DFT results

formula, symmetry, theory, remark, mixing energy relative to ScBi2S4Cl and ScBi2Se4Cl in the C2/m structure [meV per atom]
ScBi2Se3SCl, Cm, HSE06, doubtful: it includes the strain energy of another functional's geometry, -1.592